Simulation summary

- amorphous Sn61Zr24Si15 oxide: r2SCAN with HSE06's shift (remark: a learned potential made the glass) calculated Tauc optical gap 3.29 eV, index of refraction (n) for 633 nm light 1.992
- Si₀.₅₄B₀.₂₇Mg₀.₁₉O₁.₆₈ glass: r2SCAN with HSE06's shift (remark: a learned potential made the glass) calculated Tauc optical gap 7.00 eV, index of refraction (n) for 633 nm light 1.504
- hafnium silicon lanthanum oxynitride glass (Si/(Hf+Si+La) = 0.29, La/(Hf+Si+La) = 0.07, N/(N+O) = 0.12): r2SCAN with HSE06's shift (remark: a learned potential made the glass) calculated Tauc optical gap 4.56 eV, index of refraction (n) for 633 nm light 1.978
- Ta₀.₇₇Ti₀.₁₇Nb₀.₀₆O₂.₄₂ glass: r2SCAN with HSE06's shift (remark: a learned potential made the glass) calculated Tauc optical gap 4.50 eV, index of refraction (n) for 633 nm light 2.140
- amorphous Al81Hf19 oxide: r2SCAN with HSE06's shift (remark: a learned potential made the glass) calculated Tauc optical gap 5.87 eV, index of refraction (n) for 633 nm light 1.769
- Y₀.₇₆Zr₀.₁₇Si₀.₀₇O₁.₆₂ glass: r2SCAN with HSE06's shift (remark: a learned potential made the glass) calculated Tauc optical gap 5.35 eV, index of refraction (n) for 633 nm light 1.991
- Ta₀.₇₄Al₀.₁₆Zr₀.₁O₂.₂₉ glass: r2SCAN with HSE06's shift (remark: a learned potential made the glass) calculated Tauc optical gap 4.81 eV, index of refraction (n) for 633 nm light 2.024
- non-crystalline germanium-arsenic-tellurium-selenium (14 at.% Ge, 14 at.% As, 14 at.% Te and 58 at.% Se): r2SCAN with HSE06's shift (remark: a learned potential made the glass; this method failed a lab check: Tauc gap, between like materials) calculated Tauc optical gap 1.49 eV